Calculated properties

Si dangling bond (backed by three O) with Al in place of the Si near the interface of SiO2 on Si(001), 3.1 Å from interface 1 on the amorphous SiO$_2$ side | r2SCAN (remark: one site in one model; not checked against measurements) | passivation reaction energy (negative if exothermic) exchanging atoms with fcc Al and Si (Fermi level at mid-gap of Si) -1.66 eV
Si dangling bond (backed by two Si and one O) with Al in place of the Si near the interface of HfO2/SiO2 on Si(001), depth 0.6 Å in the Si, upper (001) face against SiO$_2$, interface 1 | HSE06 (remark: one site in one model; a hybrid's energy for a metal is a doubtful reference; not checked against measurements) | passivation reaction energy (negative if exothermic) exchanging atoms with fcc Al and Si (Fermi level at mid-gap of Si) -0.91 eV
a Si dangling bond (backed by one Ge, one O and one Si) with Al in place of the Si near the interface of HfO2/SiO2 on Si0.75Ge0.25(001) strained to Si, 0.6 Å into the Si0.75Ge0.25 from interface 1, the upper (001) face of Si0.75Ge0.25 against SiO2 | HISS (remark: one site in one model; a hybrid's energy for a metal is a doubtful reference; not checked against measurements) | passivation reaction energy (negative if exothermic) exchanging atoms with fcc Al and Si (Fermi level at mid-gap of Si0.75Ge0.25) -1.08 eV